First-principles data

Compound  Symmetry  Case  Functional  Remark  Net spin moment of the cell [μB]  Largest spin moment on one atom [μB]
Ge$_2$Si$_3$  C2/m  neutral $\mathrm{V_{Ge}}$ (next to 1 Ge and 3 Si), 30-atom cell  HSE03  doubtful  0.500  0.112